DFT-r2SCAN gives Ag on Hf's site in monoclinic HfO2 [P21/c] (net spin 1 μB at charge 0 and 0 μB at charge -1) (remark: one charge is never the lowest (negative U); such values missed their lab check) an effective phonon energy (charge 0, along the 0/-1 configuration coordinate) of 26 meV, a relaxation energy (charge -1, from the geometry of charge 0) of 1.25 eV, a Huang Rhys factor (charge -1, from the geometry of charge 0) of 36, an effective phonon energy (charge -1, along the 0/-1 configuration coordinate) of 29 meV and an emission width at 0 K (electron capture at charge 0) of 0.54 eV.